LiF in Fm-3m, (110) surface, 12.9 Å film by r2SCAN → E_surf 0.9 J/m2; vs experimental value: LiF (Fm-3m): surface energy = 0.34 J/m² (single crystal, solid-vapour)
IrO2 in #65, neutral O vacancy (V_O) (site 2 of 2), +1% biaxial (110) strain, 24-atom supercell, O-rich conditions by PBE (remark: doubtful: it includes the strain energy of another functional's geometry) → ΔEf 3.2 eV